DFT results

monoclinic ReSr2NaO6 (P21/c, #14); r²SCAN; electrons per atom (filled shells, Re 5d): 3.8; band centre from the valence band top (filled shells, Re 5d): -4.57 eV; electrons per atom (filled shells, O 2p): 5.0; band centre from the valence band top (filled shells, O 2p): -1.79 eV
orthorhombic Mn4V3Ta (Pmmm, #47); r²SCAN; plasma frequency: 4.55 eV; rms Fermi velocity: 4.33 ×10⁵ m/s; resistivity times mean free path: 11.2 ×10⁻¹⁶ Ω m²; lowest plasma frequency: 4.23 eV; highest plasma frequency: 4.81 eV; resistivity times mean free path along best axis: 10.5 ×10⁻¹⁶ Ω m²
monoclinic GaSc4AsTe2 (P2/m, #10); r²SCAN; mean Bader basin volume (Sc): 12.1 Å³; mean Bader basin volume (Ga): 31.6 Å³; mean Bader basin volume (As): 31.8 Å³; mean Bader basin volume (Te): 37.1 Å³
cubic CaRb2GeI6 (Fm-3m, #225); r²SCAN+rVV10; distance to the next valence band: 0.00 eV
monoclinic YBa5Se6 (C2/m, #12); r²SCAN+rVV10; elastic constant (C44): 37.2 GPa; elastic constant (C55): 37.3 GPa; elastic constant (C66): 27.7 GPa; elastic constant (C15): -13.3 GPa; elastic constant (C25): 14.3 GPa; elastic constant (C35): 0.2 GPa
orthorhombic VTlO3 (Pbcm, #57); r²SCAN; electron density of states mass: 8.7 m_e; effective density of conduction states at 300 K: 6.4e+20 per cm³; distance to the next conduction band: 0.00 eV; hole mass: 2.5 m_e; hole density of states mass: 6.4 m_e; effective density of valence states at 300 K: 4.1e+20 per cm³
orthorhombic PdTi6C4 (Cmcm, #63); r²SCAN; interband ε2 (3 eV): 15; interband ε2 (5 eV): 11
tetragonal PbSr3Cl8 (I4/mmm, #139); HSE; theoretical band gap: 5.42 eV
tetragonal NiGe3P4 (I-42m, #121); HSE; theoretical least direct gap: 0.57 eV; theoretical band gap with spin-orbit coupling: 0.34 eV; theoretical least direct gap with spin-orbit coupling: 0.57 eV
monoclinic UCs3S4 (P2/c, #13); HSE; theoretical least direct gap: 2.47 eV
trigonal ordered YInSe0.5S1.5 (P3m1, #156); r²SCAN+rVV10; shear modulus: 25.2 GPa; Young's modulus: 63.8 GPa; Poisson ratio: 0.27; density: 4.66 g/cm³; hydrostatic bulk modulus: 45.6 GPa; universal anisotropy index: 0.07
V5Ni7 (C2/m); r²SCAN; mean Bader charge (V): 0.90 e; mean Bader charge (Ni): -0.64 e
orthorhombic SnTaTi6 (Amm2, #38); r²SCAN; plasma frequency: 2.46 eV; rms Fermi velocity: 2.00 ×10⁵ m/s; resistivity times mean free path: 17.5 ×10⁻¹⁶ Ω m²; lowest plasma frequency: 2.06 eV; highest plasma frequency: 2.78 eV; resistivity times mean free path along best axis: 12.4 ×10⁻¹⁶ Ω m²
filled skutterudite Co4YbP12; r²SCAN; absorption of a small sphere in water (400 to 700 nm): 4.5 μm²/μm³; absorption of a small sphere in water (700 to 1350 nm): 5.4 μm²/μm³
tetragonal CuMg4 (I4/m, #87); r²SCAN; states at the Fermi level: 0.30 per eV per atom
monoclinic C4H9Li2MoNO9 (C2/m, #12); r²SCAN+U+rVV10 shifted to the HSE06 gap; onset of direct absorption at 1 per μm: 5.19 eV; theoretical onset above band gap: 0.01 eV; onset of direct absorption at 10 per μm: 5.49 eV; direct absorption at 589 nm: 0.00 per μm; efficiency of an ideal solar cell 0.5 μm thick by direct absorption: 0.0 %